rev-vdW-DF2//r2SCAN+rVV10 predicts that the etch step *AsH + HF(g) → F (on 1 Ga) + *AsH-H (HF splitting its H-F bond; once the site has reacted with 1 HF) on bare In0.5Ga0.5As(110) (1.46 nm² cell) (remark: not checked against measurements; other bonds change too; the alloy is an ordered stand-in) has a ΔE$_{min}$ of the same dissociation, separated reactants → lowest product found, any bonding of -0.62 eV. HSE06-D3(BJ)//r2SCAN+rVV10 predicts that the etch step *AlF + HF(g) → *AlF-F + H (on 1 N) (HF splitting its H-F bond) on (0001) face of AlN with 0.75 F per topmost Al atom (at a site with one Al that starts bonded to F at 1.67, N at 1.91, N at 1.93 and N at 1.93 Å, 1.00 nm² cell) (remark: not checked against measurements; other bonds change too; the polar slab has an unscreened field) has a ΔE$_{min}$ of the same dissociation, separated reactants → lowest product found, any bonding of -1.32 eV.